Calculated properties

Crystal	Symmetry	System	Functional	Theoretical band gap [eV]
Cd3Zn3SeTe5	No. 156	at 1.5 GPa	B1WC	1.2